Calculated properties

Crystal & Symmetry & System & Theory & Remark & Isotropic ¹⁷O hyperfine coupling a [MHz] & Axial ¹⁷O hyperfine coupling b (A∥ = a + 2b) [MHz] & Quadrupole coupling eQVzz/h of ¹⁷O [MHz] & Net spin on the atom (in its Voronoi cell) [electrons] \\
\hline
alpha-quartz SiO2 & P3221 & Sn on Si's site, charge -1, spin 1/2, about C1 symmetry, nucleus: O with 1 Si at 1.58 Å and 1 Sn at 1.98 Å, 1.98 Å from the atom with the most spin & DD-PBE0 on HSE06 geometries & a lower, rearranged state exists & -44.5 & -6.04 & -4.68 & 0.037 \\
monoclinic HfO2 & P2_1/c & Li substitutional on Hf, charge -2, spin 1/2, about C1 symmetry, nucleus: O with 3 Hf at 2.04 to 2.18 Å, 2.73 Å from the atom with the most spin & PBEsol on HSE06 geometries & this charge is never the stable one & -7.06 & -10.3 & 1.09 & 0.064 \\